Calculations on MgSiO3 [C2/m] with MACE-MPA-0 (machine-learned potential) yield a lowest optical phonon at the zone centre (negative if imaginary) of 142.6 cm⁻¹.
Calculations on Co2NiCu [Cm] with EAM (force field) yield a lowest optical phonon at the zone centre (negative if imaginary) of 127.8 cm⁻¹.
With RPBE, we obtain for a freestanding sheet of BiSbS3 a lowest optical phonon at the zone centre (negative if imaginary) of 44.93 cm⁻¹.
Measurements on AgNO3 (Pbca) find a refractive index of 1.744 (293 K). Calculations on AgNO3 [R-3c] with DFT-r2SCAN yield a lowest optical phonon at the zone centre (negative if imaginary) of -44.16 cm⁻¹, a mean electronic relative permittivity of 3.478 and a long-wavelength refractive index (mean over directions) of 1.865.
With MACE-MPA-0+D3(BJ) (machine-learned potential), we obtain for MgPbO2 [P4mm] a lowest optical phonon at the zone centre (negative if imaginary) of 173.8 cm⁻¹.
Calculations on PtCoGeSi [P2_1] with PET-OMat-S (machine-learned potential) yield a lowest optical phonon at the zone centre (negative if imaginary) of 67.28 cm⁻¹.
With DFT-PBEsol, we obtain for ScAu2 [P6/mmm] (at 3 GPa) a lowest optical phonon at the zone centre (negative if imaginary) of 36.05 cm⁻¹.
With PET-OMat-S (machine-learned potential), we obtain for Ga2AlNAs2 [Imm2] a lowest optical phonon at the zone centre (negative if imaginary) of 70.22 cm⁻¹.